DFT results

At the DFT (r2SCAN) level, hexagonal YCrC2 (P6_3/mmc) shows a volume per atom of 12.0 Å³ per atom.
According to r2SCAN+rVV10, orthorhombic ordered Sn0.5Ge0.5O2 (Cmcm) has a volume per atom of 12.2 Å³ per atom.